DFT results

r2SCAN predicts that BaSiTeO₆ (P3̄1c) has a rms displacement along one axis at 0 K (Ba) of 0.038 Å, a rms displacement along one axis at 0 K (Si) of 0.041 Å, a rms displacement along one axis at 0 K (Te) of 0.029 Å and a rms displacement along one axis at 0 K (O) of 0.054 Å. r2SCAN gives SrMg₂S₃ (P3̄m1) a rms displacement along one axis at 0 K (Sr) of 0.041 Å, a rms displacement along one axis at 0 K (Mg) of 0.062 Å and a rms displacement along one axis at 0 K (S) of 0.052 Å. r2SCAN predicts that Ga-I has a rms displacement along one axis at 0 K (Ga) of 0.049 Å. r2SCAN gives Ca2NiN2 (I4/mmm) a rms displacement along one axis at 0 K (Ca) of 0.047 Å, a rms displacement along one axis at 0 K (Ni) of 0.043 Å and a rms displacement along one axis at 0 K (N) of 0.059 Å. r2SCAN gives Cu₄HfS₄ (I4̄2m) a rms displacement along one axis at 0 K (Cu) of 0.054 Å, a rms displacement along one axis at 0 K (Hf) of 0.030 Å and a rms displacement along one axis at 0 K (S) of 0.051 Å. r2SCAN+rVV10 predicts that BaAl₂SnS₆ (C2/c) has a rms displacement along one axis at 0 K (Ba) of 0.041 Å, a rms displacement along one axis at 0 K (Al) of 0.052 Å, a rms displacement along one axis at 0 K (Sn) of 0.041 Å and a rms displacement along one axis at 0 K (S) of 0.054 Å. r2SCAN gives WNiP₂ (P6₃/mmc) a rms displacement along one axis at 0 K (W) of 0.027 Å, a rms displacement along one axis at 0 K (Ni) of 0.041 Å and a rms displacement along one axis at 0 K (P) of 0.042 Å. r2SCAN gives BaFeN₂ (Cmce) a rms displacement along one axis at 0 K (Ba) of 0.039 Å, a rms displacement along one axis at 0 K (Fe) of 0.039 Å and a rms displacement along one axis at 0 K (N) of 0.064 Å. r2SCAN gives Li₂CaHfF₈ (I4̄) a rms displacement along one axis at 0 K (Li) of 0.083 Å, a rms displacement along one axis at 0 K (Ca) of 0.047 Å, a rms displacement along one axis at 0 K (Hf) of 0.030 Å and a rms displacement along one axis at 0 K (F) of 0.062 Å. r2SCAN predicts that olivine-type Mn2SiS4 (Pnma) has a rms displacement along one axis at 0 K (Mn) of 0.052 Å, a rms displacement along one axis at 0 K (Si) of 0.048 Å and a rms displacement along one axis at 0 K (S) of 0.052 Å. r2SCAN predicts that Tb₂Cu(SO₄)₂(TeO₃)₂ (P1̄) has a rms displacement along one axis at 0 K (Tb) of 0.032 Å, a rms displacement along one axis at 0 K (Cu) of 0.041 Å, a rms displacement along one axis at 0 K (Te) of 0.034 Å, a rms displacement along one axis at 0 K (S) of 0.042 Å and a rms displacement along one axis at 0 K (O) of 0.061 Å. r2SCAN+rVV10 gives BiS₂ (C2/m) a rms displacement along one axis at 0 K (Bi) of 0.038 Å and a rms displacement along one axis at 0 K (S) of 0.054 Å. r2SCAN gives Ba₂RhNbO₆ (Fm3̄m) a rms displacement along one axis at 0 K (Ba) of 0.034 Å, a rms displacement along one axis at 0 K (Rh) of 0.028 Å, a rms displacement along one axis at 0 K (Nb) of 0.030 Å and a rms displacement along one axis at 0 K (O) of 0.056 Å. r2SCAN+rVV10 gives K2CuVS4 (Fddd) a rms displacement along one axis at 0 K (K) of 0.067 Å, a rms displacement along one axis at 0 K (Cu) of 0.052 Å, a rms displacement along one axis at 0 K (V) of 0.044 Å and a rms displacement along one axis at 0 K (S) of 0.058 Å. r2SCAN+rVV10 gives ordered BaTe₀.₇₅S₀.₂₅ (Pmmm) a rms displacement along one axis at 0 K (Ba) of 0.042 Å, a rms displacement along one axis at 0 K (Te) of 0.042 Å and a rms displacement along one axis at 0 K (S) of 0.064 Å. r2SCAN+rVV10 gives rock-salt PbTe (Fm-3m) a rms displacement along one axis at 0 K (Pb) of 0.042 Å and a rms displacement along one axis at 0 K (Te) of 0.042 Å. r2SCAN predicts that FeN₂ (Pnnm) has a rms displacement along one axis at 0 K (Fe) of 0.035 Å and a rms displacement along one axis at 0 K (N) of 0.048 Å. r2SCAN predicts that In₂Ti₂O₇ (C2/m) has a rms displacement along one axis at 0 K (In) of 0.034 Å, a rms displacement along one axis at 0 K (Ti) of 0.038 Å and a rms displacement along one axis at 0 K (O) of 0.061 Å. r2SCAN+rVV10 gives ordered Hf₀.₅Ti₀.₅S₃ (Pm) a rms displacement along one axis at 0 K (Hf) of 0.031 Å, a rms displacement along one axis at 0 K (Ti) of 0.043 Å and a rms displacement along one axis at 0 K (S) of 0.052 Å. r2SCAN predicts that IrSn₂ (Fm3̄m) has a rms displacement along one axis at 0 K (Ir) of 0.032 Å and a rms displacement along one axis at 0 K (Sn) of 0.035 Å. r2SCAN gives Ba₆Os₂ON₆ (R3̄) a rms displacement along one axis at 0 K (Ba) of 0.041 Å, a rms displacement along one axis at 0 K (Os) of 0.032 Å, a rms displacement along one axis at 0 K (O) of 0.067 Å and a rms displacement along one axis at 0 K (N) of 0.070 Å. r2SCAN gives L12 Mn₃Ge a rms displacement along one axis at 0 K (Mn) of 0.043 Å and a rms displacement along one axis at 0 K (Ge) of 0.040 Å. r2SCAN+U+rVV10 gives MnHfBr₆ (P3̄1c) a rms displacement along one axis at 0 K (Mn) of 0.055 Å, a rms displacement along one axis at 0 K (Hf) of 0.038 Å and a rms displacement along one axis at 0 K (Br) of 0.051 Å. r2SCAN+rVV10 gives Hg₂SnSiAs₄ (I4̄) a rms displacement along one axis at 0 K (Hg) of 0.047 Å, a rms displacement along one axis at 0 K (Sn) of 0.040 Å, a rms displacement along one axis at 0 K (Si) of 0.050 Å and a rms displacement along one axis at 0 K (As) of 0.044 Å.